First-principles data

Task: estimate the GGA-PBE result for Pb2SnTiO6 (Pmm2).
Answer: computed band gap 1.89 eV

Task: estimate the GGA-PBEsol result for rock-salt LiCl.
Answer: density 2.170 g/cm³, mean distance to the nearest neighbour 2.531 Å, lattice constant a 5.063 Å and mean distance from the Li site to its 6 nearest neighbours 2.531 Å
Measurements on LiCl (Fm-3m) find a density of 2.07 g/cm³ (rock-salt) and a = 5.13 Å (rock-salt (B1), 298 K).

Q: What does rev-vdW-DF2 give for GaBNSb (Pmm2) (at 3 GPa)?
A: The volume is 15.7 Å³ per atom.

Task: estimate the PET-OMat-S (machine-learned potential) result for Be12Ta (I4/mmm).
Answer: volume 8.6 Å³ per atom